Simulation summary

Calculations on an Au substitutional on Zr in m-zirconia (net spin moment: 0 μB for charge -1, 1 μB for charge -2) with DD-r2SCAN (remark: the host also self-traps holes; such values missed their lab check) yield a photon energy of vertical emission on hole capture at charge -2, if radiative of 2.25 eV and a vertical absorption energy for exciting a valence band electron to the defect at charge -1 of 4.99 eV.